Calculated properties

Compound; Space group; Functional; Remark; Bulk-to-shear modulus ratio; Longitudinal sound velocity vL [km/s]; Shear-wave speed cs [km/s]; Average elastic wave velocity vm [km/s]; Debye temperature [K]; Minimum lattice thermal conductivity [W/m·K]
PdCuTeO₆; C2/c, no. 15; r²SCAN; -; 2.40; 5.48; 2.83; 3.17; 423; 1.2
Ir₄La₃P₄; Immm, no. 71; r²SCAN; metallic, and in good metals electrons carry most of the heat; 1.91; 4.92; 2.73; 3.04; 341; 0.82